{"formula": "SiO₂ on polar-face GaN", "case": "Ga atom (bonded to 2 N at 1.95 to 1.99 Å and 1 O at 2.22 Å; bonded to the added O; 0.6 Å into the GaN from the interface at the Ga face (0001) of GaN) at an N vacancy with added O (charge 0; spin moment 1 μB; 1.4 Å into the GaN from the interface at the Ga face (0001) of GaN) in a stack", "xc": "r²SCAN ΔSCF on HSE06 geometries", "remark": "atoms' shifts narrowly missed their lab check; one small model of the interface; the mean of any spin-split line", "Ga 2p BE shift vs. the same atom without the defect [eV]": -0.37}